LuInO<sub>3</sub> (lutetium indium oxide) (R3c, No. 161), on the lattice of LuBiO3; GGA-PBEsol; electron effective mass 0.27 mₑ
CsAg<sub>2</sub>TlSe<sub>2</sub> (cesium silver thallium selenide) (P-3m1, No. 164); r²SCAN; K<sub>0</sub> 35 GPa